| crystal | case | method | remark | thermodynamically stable charge state for a Fermi energy at the VBM of single-layer WS2 [e] | ground-state defect charge q with εF at the monolayer WS2 conduction-band minimum [e] |
|---|---|---|---|---|---|
| O vacancy with 2 N in place of 2 O beside it near the interface of amorphous HfO2 on monolayer WS2 | distance from interface 1 into the amorphous HfO2: 1.1 Å | TASK | one site in one model; shallow levels aren't counted; involves a charge at which two N have bonded as N2 or its anion; the defect moves or rebonds away from this site; includes a wider rearrangement of the stack | 6 | 0.00 |